First-principles data

Compound & Symmetry & Case & Functional & Remark & Result \\
\hline
clean W(110) surface & - & surface W atom (bonded to 10 W, and to Ge of the adsorbate; 0.1 Å above the adsorbate-free surface's top heavy atom) beside reacted GeH4 (split into GeH (on W) and 3 × H (on W)), areal coverage of 0.88 per square nanometer & r2SCAN on r2SCAN+rVV10 geometries & other products may be lower & atoms-in-molecules (AIM) charge on W in the ground state 0.08 e; final-state Bader charge of W, including the core-hole charge -0.50 e \\
2H-WSe2 & P63/mmc & P on Se's site next to a vacancy of Se, 2H polytype, at the measured lattice, charge -1, atom: W with 1 P at 2.42 Å and 4 Se at 2.51 to 2.53 Å, 2.4 Å from the defect & DFT (r2SCAN) & - & QTAIM atomic charge of W in the ground state 0.89 e; shift in the QTAIM atomic charge of W from its value in the defect-free crystal -0.19 e \\